First-principles data

r2SCAN+D4 predicts that a neutral O interstitial defect in AgCuF$_6$ (P312, No. 149) (24-atom cell, from the pure elements) has a defect formation enthalpy ΔH$_f$ of 2.27 eV.

HSE12 gives a neutral Sn-on-Ca antisite (next to 2 In, 3 Ir and 8 Sn) in Ca$_2$InIr$_2$Sn$_3$ (Cm, No. 8) (32-atom cell) an electronic DOS in a window of about ±0.4 eV centered on the Fermi energy of 0.278 states/eV per atom.

r2SCAN gives Cu$_2$SSe$_2$Si (Cmc2$_1$, No. 36) an average electron effective mass of 0.18 mₑ.

AM05 gives the (001) surface of Pd2AsSe (P21/c) (14.2 Å film) a work function φ of 4.83 eV.